Relaxed structures from a DFT study of F on N's site at the threading screw (c-type) dislocation in GaN (P63mc)

They can include metastable forms and reference structures, such as a clean host or a free molecule. Learned potentials proposed many of the starting structures, and made any amorphous part.

The defect in the dipole's cell (FGa336N335, charge -1), relaxed in r2SCAN:
672
Lattice="17.5781 -19.2567 2.5678 20.6375 19.2567 -2.5087 0 0 10.3674" pbc="T T T"
N 15.396 13.292 -1.392
N 16.969 10.534 -1.338
N 23.316 10.56 -1.302
N 24.903 13.323 -1.291
N 20.143 10.55 -1.243
N 18.56 13.306 -1.19
N 21.733 13.319 -1.161
N 23.309 16.087 -0.991
Ga 13.747 8.704 -0.917
Ga 26.52 8.721 -0.884
N 20.143 16.075 -0.949
Ga 15.351 11.447 -0.799
Ga 15.339 5.953 -0.657
Ga 24.914 5.982 -0.672
Ga 16.94 8.703 -0.682
Ga 23.328 8.724 -0.665
Ga 24.929 11.47 -0.731
Ga 20.134 8.715 -0.596
Ga 18.541 11.454 -0.618
Ga 21.736 11.466 -0.596
Ga 16.952 14.198 -0.573
Ga 18.535 5.964 -0.507
Ga 21.726 5.976 -0.51
Ga 20.141 14.205 -0.46
Ga 23.332 14.217 -0.509
N 4.258 3.245 -0.254
Ga 16.943 3.215 -0.326
Ga 20.13 3.225 -0.277
Ga 23.31 3.238 -0.342
Ga 18.552 16.948 -0.241
Ga 21.727 16.961 -0.225
Ga 12.195 0.463 0.022
Ga 15.374 0.467 -0.008
Ga 18.55 0.47 0.004
Ga 21.711 0.48 0.011
Ga 24.845 0.497 -0.009
N 32.813 3.194 0.014
N 7.5 3.236 0.054
N 9.267 0.389 0.231
Ga 2.646 2.29 0.229
Ga 5.836 2.289 0.35
Ga 23.367 -2.265 0.377
Ga 34.47 2.259 0.385
N 28.265 -3.152 0.505
Ga 13.82 -2.286 0.481
N 31.223 5.949 0.481
N 9.053 5.96 0.499
Ga 26.54 -2.234 0.622
Ga 31.235 2.209 0.652
N 29.562 3.178 0.678
N 10.619 8.716 0.695
N 29.657 8.723 0.738
Ga 24.968 -5.016 0.785
N 8.95 -3.152 0.775
N 10.738 3.222 0.803
Ga 32.867 5.005 0.846
N 7.434 -5.933 0.919
Ga 12.241 -5.029 0.907
Ga 10.634 -2.247 0.937
Ga 9.054 2.388 0.867
Ga 7.398 5.037 0.869
N 28.059 5.961 0.938
N 12.219 5.954 0.971
N 13.789 8.709 1.039
Ga 10.65 -7.779 1.142
Ga 26.566 -7.774 1.081
Ga 8.986 7.787 1.148
N 26.485 8.729 1.072
Ga 28.146 -5.002 1.192
N 31.431 -3.194 1.153
N 15.386 11.453 1.154
N 24.902 11.494 1.225
N 5.823 -3.17 1.315
N 26.434 3.226 1.348
Ga 29.697 4.993 1.318
N 15.365 5.928 1.299
N 24.88 5.974 1.281
N 16.959 8.695 1.272
N 23.306 8.727 1.288
N 18.553 11.464 1.335
Ga 29.738 -7.785 1.446
Ga 9.066 -4.991 1.362
N 13.794 3.142 1.438
Ga 10.582 5.03 1.389
N 18.541 5.939 1.447
N 21.715 5.954 1.444
N 20.133 8.71 1.357
N 21.725 11.481 1.357
N 16.98 14.22 1.381
N 23.315 14.25 1.446
Ga 7.48 -7.779 1.499
N 34.559 -3.186 1.517
Ga 12.161 7.795 1.536
Ga 28.114 7.795 1.549
N 20.143 14.234 1.494
Ga 29.78 -2.34 1.551
N 16.959 3.171 1.631
N 23.294 3.195 1.612
Ga 13.751 10.547 1.647
Ga 31.347 -5.06 1.682
N 7.171 -0.376 1.661
N 27.877 0.414 1.722
N 20.13 3.185 1.678
Ga 26.525 10.56 1.718
N 18.559 16.99 1.713
N 21.726 17 1.729
Ga 5.883 -5.036 1.785
F 30.336 -0.461 1.816
N 4.184 -0.393 1.804
Ga 26.505 5.073 1.821
Ga 15.341 7.789 1.84
Ga 15.364 13.268 1.841
Ga 7.405 -2.257 1.888
N 1.062 -0.414 1.85
N 33.052 -0.393 1.86
N 36.15 -0.424 1.914
N 15.399 0.396 1.948
N 24.839 0.418 1.943
Ga 28.012 2.243 1.873
Ga 13.746 5.032 1.868
Ga 24.922 7.818 1.851
Ga 16.947 10.533 1.892
Ga 23.333 10.561 1.928
Ga 24.935 13.314 1.937
N 12.245 0.29 1.977
N 18.559 0.42 1.959
N 21.713 0.428 1.966
Ga 18.539 7.794 1.998
Ga 21.732 7.807 2.002
Ga 20.14 10.546 1.989
Ga 18.549 13.283 2.041
Ga 12.226 2.221 2.054
Ga 16.941 5.045 2.098
Ga 23.323 5.065 2.084
Ga 21.74 13.3 2.069
N 18.624 -16.021 2.248
Ga 4.263 -2.282 2.187
Ga 32.963 -2.3 2.15
N 2.636 2.353 2.185
Ga 20.134 5.054 2.163
Ga 23.334 16.054 2.237
N 15.411 -16.032 2.305
N 17.003 -2.339 2.277
N 20.186 -2.329 2.259
N 23.376 -2.328 2.336
Ga 8.811 0.346 2.306
Ga 15.371 2.29 2.318
Ga 24.902 2.315 2.268
N 34.481 2.341 2.346
N 5.814 2.381 2.299
Ga 20.142 16.037 2.281
N 13.83 -2.364 2.432
Ga 18.547 2.302 2.396
Ga 21.726 2.31 2.392
N 17.007 -13.291 2.501
N 20.218 -13.282 2.508
N 18.604 -5.076 2.483
N 21.799 -5.069 2.532
N 18.609 -10.551 2.605
N 17.007 -7.818 2.629
N 20.208 -7.81 2.615
N 15.412 -5.086 2.583
N 26.587 -2.338 2.588
Ga 2.629 0.463 2.588
Ga 5.732 0.475 2.582
N 31.279 2.358 2.631
N 13.791 -13.3 2.655
N 23.43 -13.283 2.688
N 15.402 -10.559 2.684
N 21.816 -10.544 2.682
N 24.995 -5.054 2.739
Ga 16.986 -0.455 2.7
Ga 20.146 -0.447 2.701
Ga 23.299 -0.434 2.725
Ga 26.473 -0.395 2.704
Ga 34.607 0.443 2.687
Ga 37.711 0.455 2.666
Ga 17.03 -16.974 2.8
N 13.809 -7.824 2.795
N 23.409 -7.801 2.754
Ga 13.837 -0.462 2.753
Ga 31.689 0.545 2.797
N 8.967 2.272 2.822
N 7.426 5.066 2.822
N 32.853 5.077 2.803
N 12.197 -10.549 2.911
N 25.018 -10.541 2.915
N 12.23 -5.096 2.859
N 10.678 -2.424 2.897
N 26.601 -7.785 3.037
Ga 18.601 -3.206 2.976
Ga 21.779 -3.195 3.011
Ga 4.215 3.217 2.973
Ga 15.422 -14.23 3.124
Ga 18.614 -14.22 3.058
Ga 21.8 -14.216 3.144
N 10.609 -7.779 3.099
N 28.194 -5.032 3.148
Ga 15.435 -3.215 3.066
Ga 10.717 -0.537 3.108
N 9.033 7.776 3.106
Ga 17.017 -11.474 3.236
Ga 20.204 -11.464 3.238
Ga 17.021 -5.966 3.203
Ga 20.199 -5.955 3.181
Ga 24.965 -3.166 3.184
Ga 32.898 3.206 3.217
Ga 15.427 -8.727 3.341
Ga 18.611 -8.715 3.256
Ga 21.794 -8.706 3.322
Ga 23.38 -5.943 3.311
N 9.012 -4.997 3.323
Ga 7.384 3.184 3.267
N 10.627 4.978 3.35
N 29.638 5.019 3.279
Ga 13.826 -11.479 3.387
Ga 23.387 -11.462 3.4
N 29.782 -7.781 3.403
Ga 13.849 -5.982 3.383
Ga 12.299 -3.246 3.363
Ga 24.974 -8.702 3.537
N 7.435 -7.76 3.457
N 29.871 -2.4 3.468
N 12.203 7.761 3.494
N 28.069 7.789 3.506
Ga 12.237 -8.716 3.57
Ga 26.549 -5.935 3.606
N 31.403 -5.064 3.633
N 13.788 10.538 3.603
Ga 10.647 -11.484 3.683
Ga 10.655 -5.942 3.726
N 5.849 -4.984 3.743
Ga 28.132 -3.188 3.694
Ga 8.982 5.933 3.724
Ga 31.288 5.935 3.705
N 26.49 10.56 3.673
N 7.434 -2.174 3.847
N 27.94 2.294 3.829
N 13.793 4.991 3.826
N 26.451 5.058 3.779
N 15.373 7.77 3.795
N 24.891 7.808 3.806
N 16.964 10.54 3.845
N 15.379 13.308 3.792
Ga 9.064 -8.704 3.903
Ga 28.147 -8.702 3.869
Ga 29.622 3.198 3.887
Ga 10.572 8.709 3.922
N 20.14 10.553 3.942
N 23.313 10.564 3.882
N 24.901 13.325 3.893
Ga 29.734 -5.95 4.035
Ga 9.082 -3.171 3.98
N 12.241 2.178 3.999
Ga 10.567 3.144 3.998
N 23.297 5.042 4.039
N 18.549 7.783 3.951
N 21.721 7.797 3.955
Ga 29.703 8.71 3.965
N 18.552 13.313 3.995
N 21.728 13.323 4.023
Ga 7.481 -5.937 4.147
N 32.994 -2.278 4.099
N 4.264 -2.234 4.143
N 16.96 5.016 4.052
N 20.131 5.03 4.116
N 24.858 2.285 4.225
Ga 12.152 5.939 4.198
Ga 28.105 5.963 4.165
N 20.128 16.081 4.236
N 23.303 16.09 4.193
Ga 29.812 -0.672 4.303
N 15.377 2.248 4.271
N 21.713 2.275 4.347
Ga 13.747 8.706 4.267
Ga 26.522 8.722 4.299
Ga 31.37 -3.278 4.378
N 18.547 2.265 4.35
Ga 15.344 11.458 4.383
Ga 5.904 -3.18 4.541
N 2.663 0.503 4.54
N 5.86 0.537 4.515
Ga 15.339 5.954 4.526
Ga 24.912 5.992 4.512
Ga 16.938 8.706 4.501
Ga 23.326 8.728 4.52
Ga 24.929 11.471 4.453
N 34.539 0.48 4.643
N 37.702 0.493 4.62
Ga 26.475 3.272 4.577
Ga 20.133 8.717 4.587
Ga 18.538 11.459 4.566
Ga 21.733 11.469 4.588
Ga 16.941 14.206 4.611
Ga 34.536 -3.241 4.744
N 13.771 -0.512 4.709
N 16.966 -0.493 4.654
N 20.142 -0.485 4.655
N 23.296 -0.481 4.68
N 26.402 -0.47 4.682
N 31.383 0.37 4.672
Ga 13.739 3.203 4.661
Ga 18.535 5.966 4.676
Ga 21.726 5.978 4.674
Ga 20.135 14.21 4.724
Ga 23.329 14.218 4.675
N 17.03 -16.916 4.757
Ga 27.988 0.559 4.84
Ga 23.311 3.241 4.838
N 18.59 -3.23 4.931
Ga 7.514 -0.406 4.901
N 4.259 3.245 4.93
Ga 16.945 3.215 4.858
Ga 20.132 3.226 4.907
Ga 18.531 16.953 4.944
N 18.614 -14.171 5.012
N 15.387 -3.238 5.022
N 21.793 -3.225 4.969
Ga 4.273 -0.451 5.039
Ga 21.718 16.962 4.959
N 15.416 -14.177 5.079
N 21.809 -14.162 5.098
N 20.207 -5.965 5.135
N 25.008 -3.211 5.146
Ga 1.081 -0.464 5.083
Ga 32.975 -0.537 5.119
N 10.466 -0.408 5.088
N 17.01 -11.442 5.19
N 20.213 -11.435 5.191
N 18.609 -8.704 5.209
N 17.001 -5.972 5.156
Ga 36.126 -0.48 5.153
Ga 12.196 0.463 5.206
Ga 15.376 0.468 5.177
Ga 18.555 0.471 5.189
Ga 21.722 0.483 5.198
Ga 24.871 0.514 5.161
N 7.5 3.236 5.238
N 32.835 3.215 5.179
N 13.806 -11.447 5.342
N 15.404 -8.71 5.295
N 21.815 -8.701 5.276
N 13.793 -5.97 5.339
N 23.415 -5.959 5.267
N 12.165 -3.212 5.326
N 23.415 -11.442 5.354
N 9.266 0.388 5.416
Ga 2.647 2.29 5.414
Ga 15.444 -16.053 5.532
Ga 18.621 -16.046 5.477
N 12.198 -8.71 5.527
N 25.017 -8.708 5.494
Ga 16.999 -2.286 5.506
Ga 20.184 -2.279 5.487
Ga 5.837 2.289 5.534
N 10.608 -11.473 5.641
N 26.619 -5.944 5.565
Ga 23.369 -2.261 5.564
Ga 34.481 2.265 5.569
Ga 17.021 -13.3 5.731
Ga 20.202 -13.292 5.738
N 10.591 -5.942 5.686
Ga 18.605 -5.037 5.713
N 28.251 -3.155 5.657
Ga 13.821 -2.286 5.664
N 9.054 5.959 5.683
N 31.231 5.954 5.665
Ga 18.61 -10.544 5.835
N 28.197 -8.717 5.826
Ga 20.202 -7.787 5.846
Ga 15.421 -5.043 5.813
Ga 21.791 -5.027 5.762
Ga 26.554 -2.219 5.787
N 29.586 3.199 5.838
Ga 13.838 -13.304 5.879
Ga 23.383 -13.295 5.915
Ga 15.424 -10.551 5.913
Ga 21.796 -10.538 5.912
N 9.021 -8.707 5.859
Ga 17.016 -7.794 5.86
Ga 31.277 2.297 5.87
N 10.62 8.714 5.878
N 29.657 8.722 5.922
Ga 13.83 -7.798 6.025
Ga 23.389 -7.78 5.984
N 29.786 -5.941 5.992
Ga 24.973 -5.006 5.967
N 8.95 -3.152 5.959
N 10.739 3.222 5.988
Ga 32.88 5.019 6.038
Ga 12.237 -10.554 6.138
Ga 24.98 -10.544 6.142
N 7.433 -5.932 6.103
Ga 12.242 -5.028 6.091
Ga 10.634 -2.247 6.121
Ga 9.054 2.387 6.051
Ga 7.398 5.037 6.053
N 28.063 5.955 6.12
N 12.22 5.953 6.154
N 13.79 8.705 6.223
Ga 10.65 -7.778 6.325
Ga 26.566 -7.77 6.264
N 31.373 -3.156 6.321
Ga 8.986 7.787 6.332
N 26.486 8.725 6.254
N 15.391 11.446 6.336
Ga 28.143 -4.981 6.37
N 24.902 11.492 6.408
Ga 9.065 -4.99 6.546
N 5.82 -3.169 6.499
N 26.478 3.174 6.529
Ga 29.707 5.008 6.509
N 15.367 5.926 6.483
N 24.896 5.954 6.467
N 16.961 8.691 6.455
N 20.136 8.706 6.541
N 23.311 8.72 6.473
N 18.556 11.463 6.519
N 21.728 11.478 6.541
Ga 29.736 -7.779 6.629
N 13.797 3.141 6.622
Ga 10.582 5.03 6.572
N 18.545 5.936 6.631
N 21.722 5.948 6.628
N 16.985 14.223 6.564
N 23.317 14.249 6.629
Ga 7.48 -7.778 6.683
N 34.529 -3.172 6.701
Ga 29.724 -2.219 6.746
Ga 12.161 7.793 6.72
Ga 28.114 7.792 6.733
N 20.147 14.234 6.677
N 7.168 -0.375 6.845
N 16.964 3.169 6.815
N 23.319 3.182 6.796
Ga 13.755 10.543 6.83
Ga 31.325 -5.029 6.861
N 28.229 0.351 6.858
N 20.141 3.18 6.862
Ga 26.525 10.558 6.901
N 18.565 16.991 6.896
N 21.728 17 6.913
Ga 5.882 -5.036 6.969
N 1.042 -0.412 7.037
N 4.176 -0.393 6.988
Ga 28.108 2.282 7.038
Ga 26.522 5.049 7.01
Ga 15.343 7.787 7.023
Ga 24.928 7.806 7.035
Ga 15.374 13.259 7.02
Ga 7.403 -2.256 7.072
N 32.912 -0.388 7.066
N 36.093 -0.415 7.107
N 15.405 0.396 7.132
N 18.575 0.419 7.144
N 24.961 0.409 7.123
Ga 13.747 5.031 7.052
Ga 16.951 10.528 7.075
Ga 23.336 10.556 7.112
Ga 24.936 13.312 7.121
N 29.525 -0.278 7.191
N 12.248 0.29 7.161
N 21.758 0.425 7.152
Ga 12.228 2.22 7.238
Ga 18.541 7.792 7.181
Ga 21.736 7.802 7.186
Ga 20.142 10.544 7.172
Ga 18.552 13.283 7.224
Ga 32.914 -2.304 7.344
Ga 16.943 5.044 7.282
Ga 20.138 5.051 7.347
Ga 23.331 5.056 7.269
Ga 21.742 13.298 7.252
N 18.626 -16.02 7.432
Ga 4.26 -2.282 7.371
N 20.199 -2.328 7.443
N 2.631 2.352 7.369
Ga 23.336 16.053 7.42
N 15.418 -16.028 7.488
N 17.009 -2.339 7.46
N 23.405 -2.327 7.522
Ga 8.81 0.345 7.49
Ga 15.374 2.289 7.502
Ga 24.928 2.308 7.467
N 34.461 2.342 7.526
N 5.812 2.381 7.482
Ga 20.145 16.037 7.464
N 13.833 -2.364 7.616
Ga 18.554 2.3 7.581
Ga 21.74 2.308 7.579
N 17.01 -13.289 7.685
N 20.219 -13.281 7.692
N 18.608 -5.074 7.667
N 21.806 -5.064 7.716
N 13.798 -13.294 7.837
N 18.611 -10.549 7.789
N 17.009 -7.816 7.813
N 20.211 -7.807 7.799
N 15.414 -5.085 7.766
N 26.648 -2.354 7.761
Ga 2.618 0.463 7.772
Ga 5.728 0.475 7.766
Ga 37.679 0.454 7.85
N 31.255 2.415 7.828
N 23.43 -13.282 7.872
N 15.405 -10.556 7.867
N 21.817 -10.542 7.866
N 23.412 -7.797 7.938
N 25.005 -5.048 7.922
Ga 13.84 -0.462 7.937
Ga 16.995 -0.455 7.883
Ga 20.17 -0.446 7.884
Ga 23.359 -0.433 7.907
Ga 26.568 -0.429 7.92
Ga 34.514 0.445 7.875
Ga 31.394 0.541 7.867
Ga 17.035 -16.972 7.985
N 13.81 -7.822 7.978
N 12.23 -5.096 8.043
N 8.966 2.272 8.006
N 7.426 5.065 8.006
N 32.853 5.072 7.994
N 12.199 -10.547 8.095
N 25.018 -10.542 8.098
N 10.68 -2.424 8.08
Ga 18.616 -14.219 8.242
N 26.603 -7.787 8.22
Ga 15.438 -3.214 8.249
Ga 18.608 -3.203 8.16
Ga 21.795 -3.189 8.196
Ga 4.212 3.216 8.157
Ga 15.427 -14.227 8.309
Ga 21.801 -14.216 8.328
N 10.609 -7.779 8.283
N 28.202 -5.046 8.335
Ga 10.718 -0.537 8.29
N 9.032 7.775 8.29
Ga 17.019 -11.472 8.42
Ga 20.205 -11.463 8.422
Ga 18.613 -8.713 8.439
Ga 17.023 -5.964 8.386
Ga 20.204 -5.952 8.365
Ga 24.999 -3.16 8.37
Ga 32.886 3.194 8.424
Ga 15.429 -8.724 8.525
Ga 21.797 -8.704 8.505
Ga 23.387 -5.938 8.493
N 9.012 -4.997 8.507
Ga 12.301 -3.245 8.547
Ga 7.383 3.184 8.45
N 10.627 4.978 8.533
N 29.627 5.02 8.469
Ga 13.829 -11.475 8.572
Ga 23.388 -11.461 8.584
N 7.435 -7.761 8.64
N 29.785 -7.788 8.587
Ga 13.85 -5.98 8.566
Ga 24.975 -8.702 8.72
N 29.93 -2.461 8.681
N 12.203 7.76 8.678
N 28.066 7.789 8.689
Ga 12.238 -8.714 8.754
Ga 26.554 -5.939 8.788
N 31.419 -5.078 8.814
N 13.79 10.535 8.787
Ga 10.65 -11.479 8.868
Ga 10.656 -5.942 8.91
N 5.85 -4.985 8.927
Ga 28.187 -3.215 8.895
Ga 8.981 5.933 8.907
Ga 31.283 5.93 8.891
N 26.49 10.559 8.857
N 7.435 -2.174 9.031
N 27.935 2.228 8.983
N 13.792 4.99 9.01
N 26.452 5.037 8.962
N 15.373 7.769 8.979
N 24.893 7.801 8.989
Ga 9.064 -8.705 9.087
Ga 28.149 -8.704 9.052
Ga 29.583 3.2 9.104
N 18.55 7.781 9.134
N 21.722 7.794 9.139
Ga 10.572 8.707 9.106
Ga 29.701 8.709 9.149
Ga 29.749 -5.958 9.216
Ga 9.083 -3.171 9.163
N 12.24 2.178 9.183
Ga 10.566 3.143 9.181
N 16.96 5.015 9.236
N 23.296 5.037 9.221
Ga 7.482 -5.938 9.33
N 33.004 -2.273 9.29
N 4.265 -2.234 9.327
Ga 29.693 -0.651 9.28
N 20.131 5.028 9.299
N 24.853 2.269 9.416
Ga 12.152 5.938 9.382
Ga 28.097 5.964 9.351
N 15.375 2.248 9.455
N 18.545 2.265 9.534
N 21.709 2.273 9.531
Ga 31.401 -3.296 9.576
Ga 5.905 -3.181 9.724
N 2.662 0.503 9.723
N 5.859 0.538 9.698
N 16.962 -0.494 9.836
N 20.133 -0.487 9.835
N 26.323 -0.544 9.844
N 31.319 0.391 9.813
N 34.524 0.482 9.82
N 37.698 0.493 9.801
Ga 13.737 3.203 9.845
Ga 26.491 3.237 9.764
N 17.021 -16.917 9.941
Ga 34.543 -3.235 9.928
N 13.77 -0.513 9.892
N 23.274 -0.489 9.852
N 18.588 -3.232 10.114
Ga 7.514 -0.406 10.084
N 18.612 -14.173 10.196
N 15.386 -3.238 10.205
N 21.79 -3.228 10.151
Ga 4.273 -0.45 10.222
Ga 27.928 0.42 10.22
N 15.412 -14.181 10.264
N 21.808 -14.163 10.281
N 17 -5.972 10.34
N 20.205 -5.967 10.318
N 25.005 -3.229 10.331
Ga 1.079 -0.463 10.264
Ga 32.918 -0.5 10.257
Ga 36.115 -0.476 10.325
N 10.466 -0.408 10.27
N 17.009 -11.444 10.374
N 20.211 -11.437 10.375
N 18.608 -8.705 10.392
N 23.413 -5.964 10.45
N 13.806 -11.448 10.526
N 23.414 -11.443 10.538
N 15.403 -8.71 10.479
N 21.814 -8.703 10.459
N 13.793 -5.971 10.523
N 12.164 -3.212 10.51
Ga 15.431 -16.06 10.715
Ga 18.615 -16.049 10.661
N 12.198 -8.712 10.711
N 25.017 -8.709 10.677
N 26.621 -5.945 10.749
Ga 16.998 -2.286 10.689
Ga 20.182 -2.28 10.67
N 10.606 -11.476 10.825
Ga 17.018 -13.303 10.914
Ga 20.2 -13.294 10.921
N 10.591 -5.943 10.869
Ga 18.604 -5.037 10.896
Ga 21.79 -5.03 10.945
Ga 18.609 -10.545 11.019
N 9.021 -8.708 11.043
N 28.198 -8.718 11.01
Ga 17.016 -7.795 11.043
Ga 20.201 -7.788 11.029
Ga 15.421 -5.043 10.997
Ga 13.835 -13.307 11.066
Ga 23.382 -13.296 11.098
Ga 15.424 -10.552 11.097
Ga 21.794 -10.54 11.095
Ga 13.83 -7.799 11.208
Ga 23.387 -7.783 11.167
N 29.795 -5.946 11.176
Ga 12.235 -10.556 11.322
Ga 24.98 -10.545 11.326
